formula, space group, system, functional, B_0 [GPa]
orthorhombic TaCuSi, Pnma, spin polarisation off, r²SCAN, 207